DFT results

At the r2SCAN+rVV10 level, WB₂S₄ (P6₃/mmc) shows a density of 5.01 g/cc, an E_hull (compound itself excluded from the hull) of 17 meV atom⁻¹ and a cohesive energy of the solid of 5.41 eV per atom.
At the r²SCAN level, LiLa₂O₂(AsO₄) (P-1) shows a ΔEf of -2.85 eV per atom.
According to strained cells' levels (r2SCAN, without spin-orbit coupling), Ag₂CdNiO₄ (P2/c) (temperature: 600, bands: hse06, carriers: electrons, doping: 19) has a deformation potential constant E1 for electrons of 2.3 eV.
At the r2SCAN+rVV10 level, MgZnSi₂P₄ (P2₁) shows a shear modulus G of 45 GPa and a Young's modulus of 116 GPa.